Calculated properties

compound; space group; system; theory; remark; defect formation enthalpy ΔHf [eV]
YScAs2O8; I-4m2; neutral arsenic antisite on the scandium site, 48-atom supercell, elemental reference states; DFT-LDA; doubtful: it includes the strain energy of another functional's geometry; 8.05
La2Ir3AgGa4; P-4m2; neutral Ga vacancy (site 2 of 3), 30-atom cell, from the pure elements; DFT (r2SCAN); -; 2.10
YCu6Ga6; C2/m; neutral Ga vacancy (site 2 of 3), 26-atom cell, from the pure elements; PET-OMat-S (machine-learned potential); -; 1.27
Ge7Si4C3; R3m; neutral germanium vacancy (site 2 of 7), 42-atom supercell, elemental reference states; BEEF-vdW; doubtful: it includes the strain energy of another functional's geometry; 0.77
CaTl3; Pm-3m; neutral boron interstitial defect, 32-atom cell, Ca-rich growth conditions; PET-MAD-S 1.6 (machine-learned potential); -; 2.24
Co2Ni2InSb; P-6m2; neutral nickel vacancy (next to 6 Co, 3 In and 2 Sb), 36-atom supercell, elemental reference states; DFT (PBEsol); not the ground state; -0.46
ordered In0.25Ga0.75Sb; Pm; neutral antimony antisite on the indium site, 32-atom supercell, elemental reference states; DFT (r2SCAN); doubtful; 1.64
NbMoCr2C2; P4mm; neutral hydrogen interstitial defect, 24-atom supercell, elemental reference states; PET-OMat-S (machine-learned potential); -; 0.08
SrLaAg2Ge2; P-3m1; neutral carbon interstitial defect, 24-atom supercell, elemental reference states; PET-OMat-S (machine-learned potential); -; 2.04
CsTlZn2Sb2; P-3m1; neutral zinc vacancy, 24-atom supercell, elemental reference states; DFT (PBEsol); -; 1.18
Sc4PdGa3; P4/mmm; neutral scandium antisite on the gallium site (site 2 of 2), 32-atom supercell, elemental reference states; SevenNet-0 (machine-learned potential); doubtful: it relaxed to a cell whose proportions differ from the given one's by over 8%; 1.05
CuGeF6; P-1; neutral Cu-on-Ge antisite, 32-atom cell, from the pure elements; hybrid DFT (HSE06); doubtful: it includes the strain energy of another functional's geometry; 7.51
Hf4ZrC2N3; I4mm; neutral carbon antisite on the nitrogen site (site 3 of 3), 50-atom supercell, elemental reference states; hybrid DFT (HSE06); doubtful: it includes the strain energy of another functional's geometry; 1.06
KBiSSe; R3m; neutral sulfur antisite on the selenium site, 28-atom supercell, elemental reference states; SG4; doubtful: it includes the strain energy of another functional's geometry; 0.05
KNaPdS2; Cmc21; neutral sodium vacancy, 50-atom supercell, elemental reference states; r²SCAN+D3(BJ); -; 2.79
Cu6Zn6In; C2/m; neutral indium antisite on the copper site (site 2 of 2), 26-atom supercell, elemental reference states; MS-B86bl; doubtful: it includes the strain energy of another functional's geometry; 1.38